formula & case & theory & remark & result \\
\hline
amorphous Al$_{2}$O$_{3}$ surface with an OH density of 7.2 nm⁻² & reaction [C6H4N3]* + MoO2Cl2 → Cl* + [C6H4N3]MoO2Cl at a full inhibitor layer of benzotriazole (bound by benzotriazole + OH* → C6H4N3* + H2O; 3.6 per nm²), less one molecule per cell,, slab cell with a surface area of 1.11 nm² & HSE06-D3(BJ)//r2SCAN+rVV10 & not checked against measurements; from a constrained structure, not a true saddle; one patch of a glass that a learned potential made; the slab has a lower form & E$_{TS}$ relative to the separated reactants 0.50 eV; ΔE‡ (from the adsorbed state) 1.89 eV \\
clean Ru(0001) surface & reaction MoO2Cl2 → MoOCl2* + O* at a full inhibitor layer of butanethiol (bound by BuSH → C4H9S* + ½ H2; 5.7 per nm²), slab cell with a surface area of 1.57 nm² & optB88-vdW//r2SCAN+rVV10 & not checked against measurements; the inhibitors move aside, over an unknown barrier; the top may be a constrained point on the way into the layer & E$_{TS}$ relative to the separated reactants 1.28 eV; inhibitor-induced shift in transition-state energy (inhibited minus uninhibited surface, each at its best site) 3.75 eV \\